crystal; system; functional; remark; electric quadrupole coupling constant C_Q of the O-17 nucleus [MHz]
amorphous InGaZnO4 of low density (5.53 g/cm³); "O atom (bonded to 1 In, 1 Ga and 1 Zn; 3.78 Å from the defect) at interstitial H (charge -1; as a hydroxyl; nearest metals Ga at 2.3 Å, Ga at 2.4 Å, Ga at 3.0 Å, Ga at 3.0 Å and Ga at 3.1 Å)"; LAK on r2SCAN geometries; "such values missed their lab check; a learned potential made the glass; metals trap two of the electrons, and in HSE06 such forms are almost never as stable as charge +1; includes a lasting rearrangement of the glass"; 4.89